Simulation summary

r2SCAN predicts that Sc2FeRuIn2 (Amm2) (remark: doubtful: a missing or small moment may come from starting with too little spin, or none) has an energy relative to the composition-weighted average of ScRuIn and ScFeIn in their I4mm forms of 80.90 meV atom⁻¹.